an isolated pair of neutral B and Al atoms, lowest electronic state found, relative to the separate atoms by scalar-relativistic r2SCAN (remark: not checked against measurements) → interatomic potential at 0.3 Å 745.9 eV, interatomic potential at 0.35 Å 531.8 eV, interatomic potential at 0.4 Å 384.2 eV, interatomic potential at 0.45 Å 281.4 eV, interatomic potential at 0.5 Å 209.3 eV, interatomic potential at 0.6 Å 121.5 eV
an isolated pair of neutral He and Os atoms, lowest electronic state found, relative to the separate atoms by scalar-relativistic CCSD(T) (remark: not checked against measurements; lacks spin-orbit coupling, which matters here) → interatomic potential at 2 Å 0.791 eV, interatomic potential at 2.2 Å 0.514 eV, interatomic potential at 2.4 Å 0.321 eV, interatomic potential at 2.6 Å 0.191 eV, interatomic potential at 2.8 Å 0.108 eV, interatomic potential at 3 Å 0.058 eV
Ne–Ge pair (neutral atoms, isolated), lowest electronic state found, relative to the separate atoms by scalar-relativistic PBE0 (remark: not checked against measurements) → interatomic potential at 0.45 Å 875.3 eV, interatomic potential at 0.5 Å 644.1 eV, interatomic potential at 0.6 Å 372.3 eV, interatomic potential at 0.7 Å 228.7 eV, interatomic potential at 0.8 Å 137.8 eV, interatomic potential at 0.9 Å 82.11 eV
an isolated pair of neutral Zn and Xe atoms, lowest electronic state found, relative to the separate atoms by scalar-relativistic CCSD(T) (remark: not checked against measurements) → interatomic potential at 0.45 Å 3256.8 eV, interatomic potential at 0.5 Å 2334.9 eV, interatomic potential at 0.6 Å 1298.8 eV, interatomic potential at 0.7 Å 774.3 eV, interatomic potential at 0.8 Å 471.7 eV, interatomic potential at 0.9 Å 288.3 eV
Ar–Sc pair (neutral atoms, isolated), lowest electronic state found, relative to the separate atoms by scalar-relativistic LDA (remark: not checked against measurements) → interatomic potential at 0.5 Å 842.0 eV, interatomic potential at 0.6 Å 509.8 eV, interatomic potential at 0.7 Å 324.3 eV, interatomic potential at 0.8 Å 202.3 eV, interatomic potential at 0.9 Å 126.8 eV, interatomic potential at 1 Å 83.61 eV
La–Os pair (neutral atoms, isolated), lowest electronic state found, relative to the separate atoms by scalar-relativistic CCSD(T) (remark: not checked against measurements) → interatomic potential at 0.4 Å 8957.1 eV, interatomic potential at 0.9 Å 517.9 eV, interatomic potential at 1 Å 318.8 eV
Li–Be pair (neutral atoms, isolated), lowest electronic state found, relative to the separate atoms by scalar-relativistic CCSD(T) (remark: not checked against measurements) → interatomic potential at 1.2 Å 5.700 eV, interatomic potential at 1.3 Å 4.360 eV, interatomic potential at 1.4 Å 3.266 eV, interatomic potential at 1.5 Å 2.394 eV, interatomic potential at 1.6 Å 1.720 eV, interatomic potential at 1.8 Å 0.853 eV
O–Kr pair (neutral atoms, isolated), lowest electronic state found, relative to the separate atoms by scalar-relativistic ωB97M-V (remark: not checked against measurements) → interatomic potential at 1.6 Å 1.838 eV, interatomic potential at 1.8 Å 1.211 eV, interatomic potential at 2 Å 1.218 eV, interatomic potential at 2.2 Å 0.563 eV, interatomic potential at 2.4 Å 0.240 eV, interatomic potential at 2.6 Å 0.087 eV
Kr–Ru pair (neutral atoms, isolated), lowest electronic state found, relative to the separate atoms by scalar-relativistic CCSD(T) (remark: not checked against measurements) → interatomic potential at 0.45 Å 3302.0 eV, interatomic potential at 0.5 Å 2350.7 eV, interatomic potential at 0.6 Å 1286.0 eV, interatomic potential at 0.7 Å 767.2 eV, interatomic potential at 0.8 Å 478.4 eV, interatomic potential at 0.9 Å 301.9 eV
B–Hg pair (neutral atoms, isolated), lowest electronic state found, relative to the separate atoms by scalar-relativistic Hartree-Fock (remark: not checked against measurements) → interatomic potential at 0.2 Å 6349.4 eV, interatomic potential at 0.25 Å 3926.9 eV, interatomic potential at 0.3 Å 2588.4 eV, interatomic potential at 0.35 Å 1760.5 eV, interatomic potential at 0.4 Å 1231.4 eV, interatomic potential at 0.45 Å 887.4 eV
Xe–Ba pair (neutral atoms, isolated), lowest electronic state found, relative to the separate atoms by scalar-relativistic MP2 (remark: not checked against measurements) → interatomic potential at 2.6 Å 2.551 eV, interatomic potential at 2.8 Å 1.403 eV, interatomic potential at 3 Å 0.795 eV, interatomic potential at 3.25 Å 0.420 eV, interatomic potential at 3.5 Å 0.242 eV, interatomic potential at 3.75 Å 0.146 eV
P–Nb pair (neutral atoms, isolated), lowest electronic state found, relative to the separate atoms by scalar-relativistic LDA (remark: not checked against measurements) → interatomic potential at 1.8 Å -3.248 eV, interatomic potential at 2 Å -5.113 eV
an isolated pair of neutral Cr and Sb atoms, lowest electronic state found, relative to the separate atoms by scalar-relativistic PBE0 (remark: not checked against measurements) → interatomic potential at 2.2 Å -0.816 eV, interatomic potential at 2.4 Å -1.442 eV
F–Al pair (neutral atoms, isolated), lowest electronic state found, relative to the separate atoms by scalar-relativistic LDA (remark: not checked against measurements) → interatomic potential at 0.1 Å 8843.1 eV, interatomic potential at 0.125 Å 6206.5 eV, interatomic potential at 0.15 Å 4587.5 eV, interatomic potential at 0.2 Å 2766.7 eV, interatomic potential at 0.25 Å 1782.1 eV, interatomic potential at 0.3 Å 1185.0 eV
an isolated pair of neutral Br and Sb atoms, lowest electronic state found, relative to the separate atoms by scalar-relativistic ωB97M-V (remark: not checked against measurements) → interatomic potential at 0.7 Å 892.4 eV, interatomic potential at 0.8 Å 544.1 eV, interatomic potential at 0.9 Å 335.0 eV, interatomic potential at 1 Å 212.5 eV, interatomic potential at 1.1 Å 139.1 eV, interatomic potential at 1.2 Å 92.86 eV
Ca–Hf pair (neutral atoms, isolated), lowest electronic state found, relative to the separate atoms by scalar-relativistic r2SCAN (remark: not checked against measurements; lacks spin-orbit coupling, which matters here) → interatomic potential at 1 Å 139.8 eV, interatomic potential at 1.1 Å 90.94 eV, interatomic potential at 1.2 Å 59.73 eV, interatomic potential at 1.3 Å 39.68 eV, interatomic potential at 1.4 Å 26.44 eV, interatomic potential at 1.5 Å 17.60 eV
Na–Tl pair (neutral atoms, isolated), lowest electronic state found, relative to the separate atoms by scalar-relativistic PBE0 (remark: not checked against measurements) → interatomic potential at 0.6 Å 756.2 eV, interatomic potential at 0.7 Å 448.2 eV, interatomic potential at 0.8 Å 279.8 eV
an isolated pair of neutral S and Ni atoms, lowest electronic state found, relative to the separate atoms by scalar-relativistic CCSD(T) (remark: not checked against measurements) → interatomic potential at 1.2 Å 19.15 eV, interatomic potential at 1.3 Å 10.52 eV, interatomic potential at 1.4 Å 4.887 eV, interatomic potential at 1.5 Å 1.260 eV, interatomic potential at 1.6 Å -1.002 eV
an isolated pair of neutral Be and Ni atoms, lowest electronic state found, relative to the separate atoms by scalar-relativistic r2SCAN (remark: not checked against measurements) → interatomic potential at 1.4 Å 0.215 eV, interatomic potential at 1.5 Å -0.698 eV, interatomic potential at 1.6 Å -1.206 eV
V–Tl pair (neutral atoms, isolated), lowest electronic state found, relative to the separate atoms by scalar-relativistic LDA (remark: not checked against measurements; lacks spin-orbit coupling, which matters here) → interatomic potential at 1.6 Å 14.21 eV, interatomic potential at 1.8 Å 5.233 eV, interatomic potential at 2 Å 0.857 eV, interatomic potential at 2.2 Å -1.103 eV, interatomic potential at 2.4 Å -1.874 eV
Zr–Ba pair (neutral atoms, isolated), lowest electronic state found, relative to the separate atoms by scalar-relativistic LDA (remark: not checked against measurements) → interatomic potential at 0.8 Å 629.0 eV, interatomic potential at 0.9 Å 403.7 eV, interatomic potential at 1 Å 267.9 eV, interatomic potential at 1.1 Å 180.2 eV, interatomic potential at 1.2 Å 121.5 eV, interatomic potential at 1.3 Å 82.72 eV
Kr–Sr pair (neutral atoms, isolated), lowest electronic state found, relative to the separate atoms by scalar-relativistic CCSD(T) (remark: not checked against measurements) → interatomic potential at 1.5 Å 36.81 eV, interatomic potential at 1.6 Å 26.70 eV, interatomic potential at 1.8 Å 14.11 eV, interatomic potential at 2 Å 7.430 eV, interatomic potential at 2.2 Å 3.910 eV, interatomic potential at 2.4 Å 2.087 eV
Cd–Bi pair (neutral atoms, isolated), lowest electronic state found, relative to the separate atoms by scalar-relativistic ωB97M-V (remark: not checked against measurements; lacks spin-orbit coupling, which matters here) → interatomic potential at 1.2 Å 146.7 eV, interatomic potential at 1.3 Å 95.78 eV, interatomic potential at 1.4 Å 62.59 eV, interatomic potential at 1.5 Å 41.16 eV, interatomic potential at 1.6 Å 27.18 eV, interatomic potential at 1.8 Å 11.88 eV
an isolated pair of neutral Fe and Ge atoms, lowest electronic state found, relative to the separate atoms by scalar-relativistic LDA (remark: not checked against measurements) → interatomic potential at 2 Å -3.617 eV
single gas-phase pair of neutral Os atoms, lowest electronic state found, relative to the separate atoms by scalar-relativistic Hartree-Fock (remark: not checked against measurements; lacks spin-orbit coupling, which matters here) → interatomic potential at 1.8 Å 6.750 eV, interatomic potential at 2 Å 2.862 eV
He–In pair (neutral atoms, isolated), lowest electronic state found, relative to the separate atoms by scalar-relativistic PBE0 (remark: not checked against measurements) → interatomic potential at 0.07 Å 11400.5 eV, interatomic potential at 0.1 Å 6610.8 eV, interatomic potential at 0.125 Å 4561.4 eV, interatomic potential at 0.15 Å 3317.8 eV, interatomic potential at 0.2 Å 1969.7 eV, interatomic potential at 0.25 Å 1279.6 eV
Co–Re pair (neutral atoms, isolated), lowest electronic state found, relative to the separate atoms by scalar-relativistic CCSD(T) (remark: not checked against measurements; lacks spin-orbit coupling, which matters here) → interatomic potential at 1 Å 134.8 eV, interatomic potential at 1.1 Å 80.03 eV, interatomic potential at 1.2 Å 47.09 eV, interatomic potential at 1.3 Å 27.42 eV, interatomic potential at 1.4 Å 15.88 eV, interatomic potential at 1.5 Å 9.310 eV
an isolated pair of neutral Zr and Tc atoms, lowest electronic state found, relative to the separate atoms by scalar-relativistic MP2 (remark: not checked against measurements; far from CCSD(T), as second order isn't enough) → interatomic potential at 1.4 Å 14.98 eV
Mg–Cr pair (neutral atoms, isolated), lowest electronic state found, relative to the separate atoms by scalar-relativistic ωB97M-V (remark: not checked against measurements) → interatomic potential at 0.15 Å 9997.7 eV, interatomic potential at 0.2 Å 5702.6 eV, interatomic potential at 0.25 Å 3590.6 eV, interatomic potential at 0.3 Å 2444.5 eV, interatomic potential at 0.35 Å 1685.9 eV, interatomic potential at 0.4 Å 1168.9 eV
Sc–Fe pair (neutral atoms, isolated), lowest electronic state found, relative to the separate atoms by scalar-relativistic ωB97M-V (remark: not checked against measurements) → interatomic potential at 0.5 Å 1024.2 eV, interatomic potential at 0.6 Å 530.8 eV, interatomic potential at 0.7 Å 282.6 eV, interatomic potential at 0.8 Å 157.4 eV, interatomic potential at 0.9 Å 91.02 eV, interatomic potential at 1 Å 53.37 eV
an isolated pair of neutral Ag and Cd atoms, lowest electronic state found, relative to the separate atoms by scalar-relativistic LDA (remark: not checked against measurements) → interatomic potential at 1.4 Å 45.47 eV, interatomic potential at 1.5 Å 28.95 eV, interatomic potential at 1.6 Å 18.19 eV, interatomic potential at 1.8 Å 6.658 eV, interatomic potential at 2 Å 1.846 eV, interatomic potential at 2.2 Å -0.070 eV
Ar–Ni pair (neutral atoms, isolated), lowest electronic state found, relative to the separate atoms by scalar-relativistic LDA (remark: not checked against measurements) → interatomic potential at 0.2 Å 9498.5 eV, interatomic potential at 0.25 Å 5914.1 eV, interatomic potential at 0.3 Å 3817.5 eV, interatomic potential at 0.35 Å 2554.0 eV, interatomic potential at 0.4 Å 1779.4 eV, interatomic potential at 0.45 Å 1289.2 eV